Simulation summary

formula; symmetry; functional; remark; formation enthalpy [eV atom⁻¹]
InGaV2O8; C2/m, monoclinic; r2SCAN meta-GGA; -; -2.31
CdZn5S4Te2; P3m1, trigonal; WC; -; -0.55
NbRhPtCu; I-4m2; rMS-RPBEl; -; -0.54
LaGa4; I4/mmm; DFT-LDA; -; -0.53
NaAlS2; C2/c, monoclinic; DFT (PBEsol); -; -1.20
KLa2RuO6; C2/m, monoclinic; DFT-LDA; "not the ground state; doubtful: it includes the strain energy of another functional's geometry"; -2.60
K4InBr5; I4/m; PET-MAD-S 1.6+D3(BJ) (machine-learned potential); -; -1.89
KC; Immm, orthorhombic; MACE-MPA-0 (machine-learned potential); -; 0.17
Sr2Mg2Pt2Si3Ge; C2; PET-MAD-S 1.6 (machine-learned potential); -; -0.68
Ba3SrGa4Si4; P-6m2, hexagonal; HSE06 hybrid DFT; -; -0.48
Mo3S5Te; Cm, monoclinic; rev-vdW-DF2; doubtful: it includes the strain energy of another functional's geometry; -0.89
Sr2P2O7; C2/m, monoclinic; HSE06 hybrid DFT; -; -2.91
PbLa2SnO6; R3, rhombohedral; DFT (PBEsol); -; -2.42
Ca3AlN; Pm-3m, cubic; r²SCAN+D3(BJ); -; -0.63
MgScRuCu; F-43m, cubic; DFT-LDA; -; -0.22
VRh; Cmmm, orthorhombic; RPA@r²SCAN; doubtful: it includes the strain energy of another functional's geometry; -0.44
KHgBiBr3Cl3; P1, triclinic; DFT (PBEsol); doubtful: it relaxed to a cell whose proportions differ from the given one's by over 8%; -1.08
Tl2ZnSiTe4; I-42m, tetragonal; SCAN; doubtful: it includes the strain energy of another functional's geometry; -0.28
RbCd3ZnPAs2; Pmm2, orthorhombic; LAK; -; -0.33
BaAuAs; P-6m2; DFT-LDA; -; -0.95
Ti3Pt3Sn2Si; P3m1, trigonal; DFT-LDA; doubtful: it includes the strain energy of another functional's geometry; -0.86
Ge5S2Se3; I4/mmm, tetragonal; PET-MAD-S 1.6 (machine-learned potential); -; -0.14
MnGa2; P6/mmm, hexagonal; DFT-LDA; doubtful: it includes the strain energy of another functional's geometry; 0.18
HfTiMoNi; P4mm, tetragonal; r2SCAN meta-GGA; -; -0.24
Pb2SSe; I-42d, tetragonal; DFT-LDA; -; -0.24
BaCdO2; R-3m; DFT-LDA; -; -1.94
Zr4Se3S5; Cm; rVV10; -; -1.56
HfMnPtRh; F-43m, cubic; RPA@PBEsol; doubtful: it includes the strain energy of another functional's geometry; -0.75
Ti3CuN2; P63/mmc, hexagonal; DFT (PBEsol); -; -1.30
MnTeF; P3m1, trigonal; DFT-LDA; "not the ground state; doubtful: it includes the strain energy of another functional's geometry"; -0.88
Cd3HgS3Te; P3m1; DFT (PBEsol); -; -0.43
CdZnPb2Sb4; I-4; SevenNet-l3i5 (machine-learned potential); -; 0.02